HSE06 on r2SCAN geometries gives an O atom (bonded to 2 Ga and 1 Zn; to 2 Ga and 2 Zn without the defect; 2.75 Å from the defect) at an O vacancy holding two H (charge +2; as one H on metal and a hydroxyl; the missing O was bonded to 1 In, 1 Ga and 2 Zn; nearest metals Zn at 1.9 Å, Zn at 2.0 Å, Ga at 2.2 Å, In at 2.4 Å and Ga at 3.5 Å) in In-Ga-Zn oxide (amorphous, 1:4:1 metal atomic ratio) (remark: such values missed their lab check; a learned potential made the glass; the structure isn't a minimum in HSE06) a ¹⁷O quadrupolar coupling constant C_Q of 4.90 MHz.
r²SCAN gives an O atom (bonded to 4 In; to 3 In without the defect; 3.58 Å from the defect) at interstitial H (charge +1; as a hydroxyl; nearest metals Zn at 2.5 Å, In at 2.7 Å, Zn at 2.7 Å, In at 2.8 Å and Ga at 3.1 Å) in In-Ga-Zn oxide (amorphous, 2:3:1 metal atomic ratio) (remark: such values missed their lab check; a learned potential made the glass; includes a lasting rearrangement of the glass) a ¹⁷O quadrupolar coupling constant C_Q of 3.42 MHz and an EFG tensor asymmetry of 0.61.